DFT results

| Compound | Method | Remark | Result |
|---|---|---|---|
| the reaction W(CH3C(CH2)(CH3)N)((CH3)3CN)* → W((CH3)3CN)* + CH3C(CH2)(CH3)N* on Si-terminated tetragonal WSi2(112) | rev-vdW-DF2 | the saddle has no imaginary mode on a rigid slab | W-N separation at the saddle point for the dissociating bond 3.06 Å; net adsorbate charge at the transition state from Bader analysis -1.85 e; ZPE difference between transition state and initial state -0.04 eV |
| the reaction W((CH3)3CN)2(N(CH3)2)* → W((CH3)3CN)2* + N(CH3)2* on W(110) | rev-vdW-DF2 | - | W-N separation at the saddle point for the dissociating bond 2.59 Å; modulus of the imaginary harmonic frequency of the transition structure on a rigid slab 88 cm-1; net adsorbate charge at the transition state from Bader analysis -1.42 e; ZPE difference between transition state and initial state -0.07 eV |